First-principles data

SiH$_2$I$_2$ adsorbed at the a-Al$_2$O$_3$ surface with an F density of 7.2 per nm² (adsorbed without dissociation, 0.90/nm²) was studied in ωB97M-V//r²SCAN+rVV10 (remark: not checked against measurements; one small patch, and a learned potential made the glass; the surface is metastable, as it has a lower form), where its adsorption energy (negative if bound) equals -0.89 eV. Within rev-vdW-DF2, Al(CH3)3 adsorbed on Al-terminated γ-TiAl(110) precovered with 8.8 CH3 per nm² (1.37 nm² cell) (remark: this method missed its lab check on clean surfaces; the surface itself rearranges; an adsorbed state may be short-lived; it may split as it lands; the layer has a lower arrangement that the search missed; the search may have missed a lower arrangement of the layer; may include a further rebuilding of the surface; the layer is metastable) is found to have an adsorption energy (negative if bound) of -0.48 eV. CH3 adsorbed on Si-terminated NbSi2(10-12) precovered with 6.5 Br per nm² (1.53 nm² cell) was studied in r²SCAN+rVV10//rev-vdW-DF2 (remark: the same calculation in rev-vdW-DF2 missed its lab check on clean surfaces; the surface itself rearranges), where its adsorption energy (negative if bound) equals -1.92 eV and its change in adsorption energy from the clean surface (positive if weaker) equals 0.60 eV. Within HSE06-D3//r²SCAN+rVV10, CF$_2$ on an AlN(0001) slab with 75% as many F as top Al atoms (adsorbed without dissociation, 1.00/nm²) (remark: not checked against measurements; the slab has an unscreened polarization field; at best metastable, as a reacted form is lower in r2SCAN+rVV10; a bond of the surface opens) is found to have an adsorption energy (negative if bound) of -1.66 eV. Within HSE06-D3//r²SCAN+rVV10, W(CO)6 adsorbed on bare wurtzite ZnO(10-10) (coverage 0.75 per nm², intact) (remark: not checked against measurements) is found to have an adsorption energy (negative if bound) of -1.56 eV. Within r²SCAN+rVV10//rev-vdW-DF2, Co(Me-amd)2 adsorbed on Si-terminated CoSi2(111) precovered with 2.0 Me-amd per nm² (1.49 nm² cell, Me-amd: N,N'-dimethylacetamidinate) (remark: the same calculation in rev-vdW-DF2 missed its lab check on clean surfaces; the layer rearranges into a higher form than its reference, and a lower one may exist; may be bound too weakly, as this method favours another spin) is found to have an adsorption energy (negative if bound) of -2.14 eV and a change in adsorption energy from the clean surface (positive if weaker) of 2.07 eV. Within r²SCAN+rVV10//rev-vdW-DF2, surface-bound PF$_3$ on aluminum-terminated NiAl(100) (remark: the same calculation in rev-vdW-DF2 missed its lab check) is found to have an adsorption energy (negative if bound) of -2.56 eV and a formation energy (against HF(g), PH3(g) and H2(g)) of -3.95 eV. Al(N(CH3)2)3 adsorbed on Al/Sc-terminated Al3Sc(111) precovered with 6.9 Cl per nm² (slab area 2.03 × 10⁻¹⁴ cm² per cell) was studied in r²SCAN+rVV10//rev-vdW-DF2 (remark: the same calculation in rev-vdW-DF2 missed its lab check on clean surfaces; the layer rearranges into a higher form than its reference, and a lower one may exist), where its adsorption energy (negative if bound) equals -1.41 eV and its change in adsorption energy from the clean surface (positive if weaker) equals 0.72 eV.